SnPb₃C₂Ge₂ (Pmm2, no. 25), +1.6% equibiaxial strain in (001), other strain components zero
functional: DFT-HSE06
density of states N(E) averaged over approximately EF ± 0.2 eV: 0.216 states/eV per atom
energy difference ΔE with respect to the unstrained lattice: 5.521 meV atom⁻¹
mean in-plane stress σ∥ (positive = tensile): 2.213 GPa

Hg₄Cu (I4/mmm, no. 139)
functional: r2SCAN+SOC
density of states N(E) averaged over approximately EF ± 0.2 eV: 0.343 states/eV per atom

Fe₂PtPd (P4/mmm, no. 123)
functional: r2SCAN+rVV10
density of states N(E) averaged over approximately EF ± 0.2 eV: 0.617 states/eV per atom
Fermi velocity averaged over the Fermi surface: 4.694 10⁵ m/s
spin polarisation of the electronic states near the Fermi level: -60.65 %
max. atomic spin moment ms: 3.239 μB

TiPdGe (P-62m), +0.5% uniaxial strain along [11-20]
functional: N12
density of states N(E) averaged over approximately EF ± 0.2 eV: 0.488 states/eV per atom
energy difference ΔE with respect to the unstrained lattice: 0.150 meV atom⁻¹
σ (uniaxial, tension positive): 0.809 GPa

ScZrCoZn (P4mm, no. 99), +1.5% shear, axes [001] and [100]
functional: DFT (LDA)
density of states N(E) averaged over approximately EF ± 0.2 eV: 0.987 states/eV per atom
Fermi velocity averaged over the Fermi surface: 2.558 10⁵ m/s
max. atomic spin moment ms: 0.000 μB

Ag3HF2 (P-3m1), on the lattice of Na3HF2
functional: DFT-PBEsol
density of states N(E) averaged over approximately EF ± 0.2 eV: 0.099 states/eV per atom

NbIr₂ (Cmcm, no. 63)
functional: rSCAN
density of states N(E) averaged over approximately EF ± 0.2 eV: 0.705 states/eV per atom

Cu3Au-type MnNi₃, uniaxially strained by +1% along [110]
functional: DFT (LDA)
density of states N(E) averaged over approximately EF ± 0.2 eV: 1.069 states/eV per atom
Fermi velocity averaged over the Fermi surface: 2.544 10⁵ m/s
spin polarisation of the electronic states near the Fermi level: 0.77 %
max. atomic spin moment ms: 3.402 μB
measured: unstrained MnNi3 (Pm-3m): ordered moment 3.2 μB (for Mn, ordered alloy)

Cu₂Zn₃ (R-3m, no. 166), fixed Pd₂Zn₃ cell
functional: r2SCAN+SOC
density of states N(E) averaged over approximately EF ± 0.2 eV: 0.226 states/eV per atom

K₂AuBr₂Cl₂ (Cmmm, no. 65)
functional: r2SCAN+D4+SOC
density of states N(E) averaged over approximately EF ± 0.2 eV: 0.458 states/eV per atom

ScZrW₄ (F-43m, no. 216), -2.25% equibiaxial strain in (111), other strain components zero
functional: DFT (LDA)
density of states N(E) averaged over approximately EF ± 0.2 eV: 0.645 states/eV per atom

Ti₄NiAg (P4/mmm, no. 123)
functional: vdW-DF3-opt2
density of states N(E) averaged over approximately EF ± 0.2 eV: 0.700 states/eV per atom